Computed values

When Nb10Si6C [P-31m] is calculated with vdW-DF-cx, the N(E) within ~0.4 eV of E_F is 0.482 states/eV per atom. When Ag6BiO8Sb [R3] (on the lattice of Ag6BiAsO8) is calculated with DFT (PBEsol) (remark: doubtful: it relaxed to a cell whose proportions differ from the given one's by over 8%), the N(E) within ~0.4 eV of E_F is 0.428 states/eV per atom. When Co9FePt2 [P3m1] (+2% biaxial strain in the (11-20) plane) is calculated with r2SCAN meta-GGA, the N(E) within ~0.4 eV of E_F is 0.770 states/eV per atom, the spin polarization ratio near the Fermi energy is -65.77 % and the max. atomic spin moment m_s is 3.085 μ_B. Measurements on unstrained MnPd (CuAuI type, P4/mmm) find an ordered moment of 4.4 μB (for Mn, 298 K, neutron diffraction). We ran optB86b-vdW on MnPd [P4/mmm] (+1.5% uniaxial strain along [001], other dimensions held) and found that its N(E) within ~0.4 eV of E_F is 0.542 states/eV per atom, its max. atomic spin moment m_s is 3.676 μ_B, its E_strain is 2.020 meV/atom and its σ (uniaxial, tension positive) is 3.155 GPa.